Calculated properties

Ti₄AuZnC₂ (space group P6̄m2), (112̄0)-oriented surface, 7.6-Å-thick slab by r2SCAN+SOC => electronic DOS in a window of about ±0.2 eV centered on the Fermi energy 0.617 states/eV per atom
α-Zn₃P₂ (space group P4₂/nmc), W-for-Zn substitution (W_{Zn}) (site 1 of 3), 1 of 24 replaced by SCAN+rVV10 (remark: doubtful: it includes the strain energy of another functional's geometry) => substitution energy 2.59 eV